Ge(110) slab with H atoms on the remaining surface sites, band of the Si-H stretch of SiH3 bonded to Si (2 modes per cell) at the reacting site after the step Si2H6(g) → Si2H5* + H* (at two bonded surface atoms (bare Ge and bare Ge)), simulation cell of 1.4 nm² / DFT (PBEsol) (remark: the product may have lower forms) / average length of the stretching bonds 1.501 Å
InGaZnO4 (amorphous, quench rate = 270 K/ps), Ga atom (bonded to 5 O at 1.89 to 2.13 Å), pristine, quenched model 5 / r2SCAN meta-GGA (remark: such values missed their lab check; a learned potential made the glass) / ⁷¹Ga QCC (C_Q) -22.2 MHz / asymmetry parameter η of the electric field gradient tensor 0.54
SiF2* dissociation to SiF* + F* on O/Mo(110) with 10.7 O atoms/nm², A = 1.12 nm² / rev-vdW-DF2 (remark: this method missed its lab check on clean surfaces' barriers; the layer has a lower arrangement that the search missed; the layer rearranges into a higher form than its reference, and a lower one may exist; any barrier to entering the layer is left out) / transition-state energy referenced to the vapor-phase reactant -0.98 eV
gaseous Mo(NtBu)(NH2)2, name: diamido(tert-butylimido)molybdenum / ωB97M-V without VV10//ωB97X-D3(BJ) (remark: a ground state's spin is unsure) / dipole moment μ 0.47 D
pristine (0001) facet of Ru, ordered monolayer of the thiol C12H26S (R-SH → RS* + ½ H2, R = dodecyl), 3.97 molecules/nm², 1 per cell / r²SCAN+rVV10 on rev-vdW-DF2 geometries (remark: not checked against measurements) / reaction energy per molecule relative to the uncoated surface and gas-phase molecules (negative = favorable) -3.30 eV / φ (uncoated substrate) 5.17 eV
OH-terminated amorphous SiO2 (4.1 OH nm⁻²), MoO2Br2 adsorbed, supercell area of 1.45 nm² / ωB97M-V//r²SCAN+rVV10 (remark: not checked against measurements; one patch of a glass that a learned potential made; the slab has a lower form) / molecular ΔE_ads (negative for binding) -0.86 eV
MnP-type nickel monosilicide / LAK (remark: not checked against measurements) / Fermi surface area (both spin channels included) 24.2 Å⁻² / average Fermi velocity 7.48 ×10⁵ m/s / g(EF), electronic density of states per atom at the Fermi level 0.249 states/(eV atom)
amorphous MoO3 with 4.1 OH per nm² (a model of molybdenum's native oxide), reaction [C6H6N]* + HfCl4 → Cl* + [C6H6N]HfCl3 at a full inhibitor layer of aniline (bound by aniline + OH* → C6H6N* + H2O; 2.7 per nm²), 1.46 nm² cell / HSE06-D3(BJ)//r²SCAN+rVV10 (remark: not checked against measurements; from a constrained structure, not a true saddle; one patch of a glass that a learned potential made; the products lie above the transition state) / ΔETS (vs. separated reactants) 0.51 eV
wurtzite Al0.75Sc0.25N with Zr on 6.25% of the cation sites and compensating vacancies on 2.08% of the cation sites, (0001) film at +1% biaxial strain, one quasi-random Al32Sc12Zr3N48 cell / r²SCAN+rVV10 (remark: not checked against measurements) / longitudinal wave velocity along the c axis at constant electric displacement 8.64 km s⁻¹
MoCl3Br⁺ formation from gas-phase MoCl4Br (e⁻ + MoCl4Br → MoCl3Br⁺ + Cl + 2e⁻) / r²SCAN-D4//ωB97X-D3(BJ) (remark: not checked against measurements) / thermochemical reaction threshold ΔE(0 K) 10.57 eV
bare monoclinic HfO2(-111), ligand transfer O* + NbCl5 → O-NbCl4* + Cl*, which hands Cl to a top Hf atom (originally bonded to 6 O), 1.31 nm² cell / HSE06-D3(BJ)//r²SCAN+rVV10 (remark: not checked against measurements) / binding energy of the reactant on the surface before reaction (negative if bound) -3.70 eV / ΔE_rxn (separated reactants → product) -4.04 eV / ΔE (separated reactants → product, best site) -4.20 eV
polar orthorhombic (Pca21) HfO2 with Al on 6.25% of the cation sites, Ti on 3.12% of the cation sites and compensating vacancies on 1.56% of the O sites, stress-free, one quasi-random Hf29Al2TiO63 cell, single domain, axis 1 the long one and 3 along the polarization as counted from fluorite / r²SCAN+rVV10 (remark: not checked against measurements) / stiffness tensor element c44 76 GPa / stiffness tensor element c55 61 GPa / stiffness tensor element c66 107 GPa
gaseous SbOF2, name: difluorooxoantimony / binary-encounter-Bethe (BEB) theory on Hartree-Fock orbitals with an ωB97M-V threshold (remark: not checked against measurements) / σ_max (total electron-impact ionization) 6.26 Å² / electron kinetic energy at the ionisation cross-section peak (E_peak) 101 eV
nickel (space group #225), vacancy-trapped nitrogen, ferromagnetic host, nitrogen adjacent to 5 nickel atoms, counting the energy to form the vacancy, supplied by NH3 giving off H2 / RPBE (remark: not checked against measurements) / solution energy E_sol excluding zero-point energy 2.90 eV / heat of solution with zero-point correction 2.50 eV
interstitial H near the interface of nitrided SiO2 on the polar faces of 4H-SiC, 4.9 Å into the 4H-SiC from interface 1, the Si face, (0001), of 4H-SiC against nitrided SiO2, bonded to 1 C + 1 Si at charge +1, bonded to 2 Si at charge -1 / HSE06 hybrid DFT (remark: one site in one model; this method missed its lab check) / Fermi-contact term A_iso for H-1, atom of highest spin density, q = 0 1055.8 MHz
amorphous gallium zinc oxide with an atomic Ga:Zn ratio of 5:1, Ga atom (neighbours O at 1.89, 1.91, 1.92, 1.93 and 2.13 Å; nearest metal Zn at 2.78 Å; 4.65 Å from the defect) at an O vacancy (charge +1; the missing O was bonded to 3 Ga; nearest metals Ga at 1.8 Å, Ga at 2.0 Å, Ga at 2.3 Å, Ga at 3.2 Å and Ga at 3.7 Å) / r2SCAN meta-GGA (remark: not checked against measurements; a learned potential made the glass; this method's Ga and In couplings were 30 to 70% too small in two measured radicals; the isotropic part lacks core polarization; this form is never the stable one in HSE06) / isotropic ⁶⁹Ga hyperfine interaction A_iso 64.6 MHz / smallest-magnitude principal component of the ⁶⁹Ga HFC tensor 61.9 MHz / gallium-69 principal hyperfine parameter A of intermediate magnitude 62.1 MHz / largest-magnitude principal value of the ⁶⁹Ga hyperfine tensor 69.9 MHz
Ca/Ti co-substituted wurtzite GaN with cation-site fractions of 4.17% Ca and 4.17% Ti, fully relaxed, single Ga44Ca2Ti2N48 SQS, single domain / r²SCAN+rVV10 / clamped-ion piezoelectric constant e33 -0.89 C/m² / ionic contribution to the piezoelectric coefficient e33 1.77 C/m² / clamped-ion C33 435 GPa
molybdenum disilicide (space group #139), off-center O on the Si site / r2SCAN meta-GGA (remark: not checked against measurements) / ΔEf relative to the most stable O site (Mo-rich limit set by E_f = 0 for a native defect) 0.00 eV / ΔEf relative to the most stable O site (Si-rich limit set by E_f = 0 for a native defect) 5.03 eV / ΔEf relative to the most stable O site (midpoint chemical potentials) 0.60 eV
Si(111) with a single hydrogen atom chemisorbed on each first-layer silicon atom, etch step (*Si)3Si• + FNO(g) → (*Si)3SiF + NO(g) (the dangling bond taking F from FNO), in-plane cell area of 1.15 nm² / HSE06-D3(BJ)//r²SCAN+rVV10 with a ωB97M-V cluster correction (remark: not checked against measurements) / initial-state adsorption energy Ead (negative for binding) -1.14 eV
gas-phase reaction Mg(NiPr2)2 → Mg(NHiPr)(NiPr2) + propene / r²SCAN-D4//PBE0-D3(BJ) (remark: not checked against measurements) / ΔH(298 K) of reaction 80.5 kJ/mol
Σ3 (110) twist grain boundary in bcc Ta / r2SCAN meta-GGA / r_void,max (void center to nearest nucleus) 1.93 Å
hydrogenated amorphous silicon-carbon alloy (a-SiC:H) with 42 at.% H (model composition Si40C44H60), reaction Si-Si + HF → Si-F + H-Si of one molecule with one Si-Si bond, at one 2.49 Å bond picked for a low product, with the attacked Si bonded to 1 H, 2 C and 1 Si, and the leaving Si to 3 C and 1 Si at angles of 98°, 107° and 135° to the bond / transition-state theory on r²SCAN+rVV10 (remark: not checked against measurements; the glass is a bond-switching model; no tunnelling or back reaction) / log10 of the pre-exponential factor in s⁻¹ at 900 °C, including the zero-point contribution 12.3
gas-phase reaction InMe2(NH2) → InMe2 + NH2 / PBE0-D3(BJ) (remark: not checked against measurements) / BDE at 298 K 309.0 kJ/mol / entropy of reaction, ΔS_rxn (T = 298 K, P = 1 bar) 154 J/(mol K)
hydroxylated monoclinic ZrO2(-111), with 4.5 bridging OH per nm², reaction [C6H6N]* + Ru(tmm)(CO)3 → [C6H6N]Ru(tmm)(CO)2* + CO (Ru(tmm)(CO)3 = tricarbonyl(trimethylenemethane)ruthenium) at a full inhibitor layer of aniline (bound by aniline + OH* → C6H6N* + H2O; 2.3 per nm²), 1.33 nm² cell / r²SCAN+rVV10 (remark: an unconfirmed saddle) / Bader charge on the reacting N atom in the transition state -1.25 e / Bader charge on the reacting Ru atom in the transition state 0.85 e / Bader charge on the reacting C atom in the transition state 1.13 e